Within ωB97M-V without VV10//ωB97X-D3(BJ), gaseous VCl3(NiPr2) (name: trichloro(diisopropylamido)vanadium) is found to have a μ of 5.24 D.
gaseous Al(CH3C(O)O)(CH3)2 was studied in ωB97X-D3(BJ), where its dipole moment μ equals 2.22 D.
gaseous Pb(C15H27Si)2 (C15H27Si has SMILES Cc1c(C)c([Si](C)(C)C(C)(C)C)[c-](C)c1C) (from the crystalline phase in P21/c with Z_prim = 2, one ordered configuration of the disordered structure) was studied in rev-vdW-DF2, where its dipole moment μ equals 0.15 D and its mean distance between bonded lead and carbon atoms equals 2.772 Å.
gaseous Hf(NHMe)(NMe2)3 (name: tris(dimethylamido)(methylamido)hafnium) was studied in ωB97M-V without VV10//ωB97X-D3(BJ), where its μ equals 0.37 D.
gaseous InC12H25N2, the monomer of In2(C8H15N2)2(Et)4 (C8H15N2 has SMILES CCC(C)N=C1CCC[N-]1) (of the crystal in space group P21/c, Z = 2 (primitive cell), hypothetical packing adopted from the Al analogue) was studied in rev-vdW-DF2, where its dipole moment μ equals 1.29 D.
gaseous Cu(P(CH3)3)Cl was studied in ωB97X-D3(BJ), where its dipole moment μ equals 9.49 D.
Within ωB97X-V, gaseous Ru(Me-amd)I(CO)2 (Me-amd: N,N'-dimethylacetamidinate) is found to have a dipole moment μ of 7.02 D.
gaseous PtH(CH2CHCH2)2Br was studied in ωB97X-D3(BJ), where its dipole moment μ equals 5.04 D.
Within ωB97X-V, gaseous Ru(Si(OH)3)(C2H5)(CO)2 is found to have a dipole moment μ of 2.75 D.
Within ωB97X-D3(BJ), gaseous BI(CH3)2 is found to have a dipole moment μ of 2.05 D.
gaseous MoO2(N(SiH3)2)(acac) (acac: acetylacetonate) was studied in ωB97X-D3(BJ), where its dipole moment μ equals 6.60 D.
Within ωB97X-D3(BJ), gaseous MoH2(cyclo[C(CHCH3)CHCHCHCH])(EtCp) is found to have a dipole moment μ of 1.31 D.